Q: What does r2SCAN+SOC give for a neutral Ru vacancy defect (Vac$_\text{Ru}$) (next to 3 Ga and 5 Ti) in Ti$_{2}$Ru$_{3}$Ga (P$\bar{3}$m1) (36-atom cell, from the pure elements) (remark: doubtful: it includes the strain energy of another functional's geometry)?
A: The formation energy is 2.37 eV.

Task: estimate the GGA-PBEsol result for the (110) facet of RhCu$_{4}$Zn$_{5}$ (P4/mmm) (4.2 Å film) (remark: doubtful).
Answer: electronic density of states near the Fermi level (within about 0.2 eV) 0.461 states/eV per atom

Task: estimate the GGA-PBEsol result for the (010) surface of SrW2O6 (C2/m) (13.2 Å film).
Answer: specific surface energy 1.00 J/m2

Task: estimate the HISS result for the (11$\bar{2}$0) facet of ordered AlP$_{0.2}$Sb$_{0.8}$ (R3m) (6.4 Å film) (remark: doubtful: it includes the strain energy of another functional's geometry).
Answer: specific surface energy 0.72 J/m2